When a (010)-oriented film of Cs2HOCl (film thickness ~9 Å, plane indexed on the ordered lattice, Rb replacing the outermost Cs atoms) is calculated with PBEsol, the calculated E_gap is 3.33 eV.
We ran HSE06 on the (010) surface of Fe5Ni (space group C2/m) (slab thickness = 14.6 Å) (remark: not the ground state) and found that its calculated E_gap is 0.00 eV.
When the (100) surface of SrMgGe (space group Pnma) (slab thickness = 7.8 Å) is calculated with SCAN (remark: doubtful: the gap is so narrow that the bands may be crossed or inverted), the calculated E_gap is 0.09 eV.
When the (010) surface of ZrGa2 (space group Cmmm) (slab thickness = 12.8 Å) is calculated with AM05, the calculated E_gap is 0.00 eV.
When the (010) surface of TiGa2F8 (space group C2/m) (slab thickness = 3.4 Å) is calculated with HSE06, the calculated E_gap is 3.76 eV.
When the (100) surface of SrFeRhAs2 (space group I-4m2) (slab thickness = 7.9 Å) is calculated with HSE06, the calculated E_gap is 0.00 eV.
We ran r²SCAN+SOC on the (10-10) surface of Mg3La3Pt2Pd (space group P-62m) (6.6 Å film) and found that its calculated E_gap is 0.00 eV.
We ran HSE06 on the (10-10) surface of Hf2Ni4ZnAl (space group P-3m1) (slab thickness = 10.5 Å) and found that its calculated E_gap is 0.00 eV.